First-principles data

Within r2SCAN, ZrCu4Zn4 (I4/mmm) is found to have an Im ε_inter at ħω = 0.5 eV of 72, an Im ε_inter at ħω = 0.75 eV of 37, an Im ε_inter at ħω = 1 eV of 25, an Im ε_inter at ħω = 1.25 eV of 33, an Im ε_inter at ħω = 1.5 eV of 28 and an Im ε_inter at ħω = 2 eV of 24.

Within r2SCAN, PdNiCa₂N (P4/mmm) is found to have a (ρλ)_max (worst transport axis) of 133 ×10⁻¹⁶ Ω m².

C₅H₆O₄Zn (P2/c) was studied in HSE06, where its calculated Eg^dir equals 6.85 eV and its calculated fundamental gap including spin–orbit effects equals 6.76 eV.

NbSnScO₆ (P4₂nm) was studied in r²SCAN + spin-orbit coupling, where its r2SCAN-calculated gap including spin-orbit effects equals 2.68 eV.

Within r2SCAN, Ru₃La₇ (Pnma) is found to have an elastic constant C44 of 9.9 GPa, an elastic constant C55 of 18.4 GPa and an elastic constant C66 of 13.8 GPa.

Within r2SCAN, AgRhNpO6 (P-31c) is found to have a cell volume per atom of 12.7 Å³/atom.

MgLaSr (I4mm) was studied in r2SCAN, where its partial DOS of Sr 4d states at EF per eV and Sr atom equals 0.66, its partial DOS of La 5d states at EF per eV and La atom equals 1.38 and its partial DOS of La 4f states at EF per eV and La atom equals 0.090.

Within r2SCAN, MgCuGe (I4/mmm) is found to have a bare conduction-electron plasma energy Ep of 5.65 eV, a minimum unscreened plasma energy over polarizations of 4.53 eV, a lowest plasmon energy of 15.46 eV, a localized surface plasmon resonance quality factor −ε1/ε2 at 633 nm of 0.32, a solar-weighted absorptance of an optically thick sample of 37 % and a daylight transmission at 10 nm thickness of 34 %.

LiFeH₂P₂O₆ (I4̄2d) was studied in r²SCAN+U, where its per-atom electron population of the occupied O(2p) states equals 5.1 and its barycentre of the filled part of the O 2p band referenced to the valence band edge Ev equals -2.58 eV.

Pd₆SrSb₄ (P6̄m2) was studied in r2SCAN, where its bulk modulus B equals 112 GPa.

MnBeKSe₃ (Cmcm) was studied in r2SCAN, where its minimum Be–Se interatomic distance equals 2.23 Å, its minimum Mn–Se interatomic distance equals 2.57 Å and its minimum K–Se interatomic distance equals 3.28 Å.

Within r2SCAN, Ga₂AgCu (R3m) is found to have a cell volume per atom of 15.4 Å³/atom.

Within r2SCAN, PtZr₄N₂ (Cmcm) is found to have a ΔEf of -1.50 eV atom⁻¹.

In₃Ag₂Ba₃ (C2/m) was studied in r2SCAN, where its reflectance at 450 nm equals 46 %, its reflectance at 550 nm equals 56 %, its reflectance at 633 nm equals 60 % and its reflectance at 650 nm equals 61 %.

Pt6Cu5Si (Immm) was studied in r2SCAN, where its bare conduction-electron plasma energy Ep equals 5.88 eV, its minimum unscreened plasma energy over polarizations equals 5.38 eV, its localized surface plasmon resonance quality factor −ε1/ε2 at 633 nm equals 0.20, its solar-weighted absorptance of an optically thick sample equals 35 %, its daylight transmission at 10 nm thickness equals 23 % and its bandwidth of hyperbolic dispersion equals 0.00 eV.

K3Y3RhO8 (R-3m) was studied in r2SCAN, where its average Bader volume of K equals 19.0 Å^3, its average Bader volume of Y equals 12.8 Å^3, its average Bader volume of Rh equals 12.0 Å^3 and its average Bader volume of O equals 16.0 Å^3.